{"formula": "double perovskite barium magnesium tungstate", "case": "geometry optimized with r2SCAN", "xc": "LC-ωPBE", "theoretical direct band gap [eV]": 9.85}
{"formula": "chalcopyrite lithium gallium ditelluride", "xc": "hybrid DFT (HSE06)", "theoretical direct band gap [eV]": 2.55, "experiment": "band gap = 2.31 eV (chalcopyrite)"}
{"formula": "orthorhombic gadolinium manganite", "xc": "PBE+U", "theoretical direct band gap [eV]": 0.57}
{"formula": "Ba2BiInSe5", "sg": "Cmc21", "case": "using the r2SCAN-rVV10 relaxed structure", "xc": "LC-ωPBE", "theoretical direct band gap [eV]": 6.54}
{"formula": "Ni2SiO4", "sg": "Fd-3m", "xc": "r2SCAN+D3", "theoretical direct band gap [eV]": 2.68}
{"formula": "LBO (LBO)", "xc": "B3LYP", "theoretical direct band gap [eV]": 8.55, "experiment": "band gap = 7.75 eV (298 K, direct)"}
{"formula": "monazite samarium(III) phosphate", "xc": "r2SCAN0", "remark": "4f levels left out", "theoretical direct band gap [eV]": 8.86}
{"formula": "NaInSe2", "sg": "R-3m", "xc": "revPBE", "theoretical direct band gap [eV]": 1.12}
{"formula": "monoclinic NiP2", "sg": "C2/c", "case": "on the r2SCAN structure", "xc": "DD-r2SCANH", "theoretical direct band gap [eV]": 0.82, "experiment": "optical gap = 0.73 eV (300 K, direct)"}
{"formula": "half-Heusler ZrCoSb", "sg": "F-43m", "xc": "vdW-DF2", "theoretical direct band gap [eV]": 1.64}
{"formula": "MgIn2S4", "sg": "Imma", "case": "on the r2SCAN structure", "xc": "QSGW with the vertex", "theoretical direct band gap [eV]": 2.44}
{"formula": "NaGe3P3", "sg": "Pmc21", "case": "geometry optimized with r2SCAN", "xc": "PBE0", "theoretical direct band gap [eV]": 2.71}